DFT results

Q: What does ωB97M-V/SMD//B3LYP-D4 give for Ge–O bond cleavage in GeF₃-OSiH₃ (a cluster model of SiGe oxide) by H₃PO₄ in aqueous solution (1 M etchant, 3 more waters treated explicitly, associative channel) (remark: this method missed its lab check)?
A: The electronic energy of INT4 (adduct) relative to the separated reactants is -110.7 kJ mol⁻¹, the electronic energy of the fifth transition state (Ge–O bond breaking) relative to the isolated reactants is -78.3 kJ mol⁻¹ and the product complex (PC) electronic energy relative to infinitely separated reactants is -88.3 kJ mol⁻¹.